1. AlInZnSe₄ [I4̄]: r2SCAN+SOC undoped Seebeck coefficient (a, 900 K) -679 μV/K, undoped Seebeck coefficient (c, 900 K) -627 μV/K
2. LaNbO₆Te [P1̄], holes: HSE06+SOC (remark: The holes are so heavy that they may hop rather than move in bands, which the calculation assumes) Seebeck coefficient at 600 K (doping 1e+18 per cm³) 726 μV/K, Seebeck coefficient at 600 K (doping 1e+19 per cm³) 528 μV/K, Seebeck coefficient at 600 K (doping 1e+20 per cm³) 328 μV/K, Seebeck coefficient at 600 K (doping 1e+21 per cm³) 122 μV/K
3. TiZnSb₂O₆ [P1]: r2SCAN largest longitudinal e 4.01 C/m², largest longitudinal g 220 mV m/N, largest thickness coupling k2 54.4 %, largest shear thickness coupling k2 62.6 %, largest clamped film e31f 4.64 C/m², largest harvesting figure 30.9 GPa
4. Zn₄Te₃Se [P4̄3m]: r2SCAN and r2SCAN+rVV10 (remark: signs depend on the cell's orientation) ions' part of the Pockels coefficient (r41) 0.11 pm/V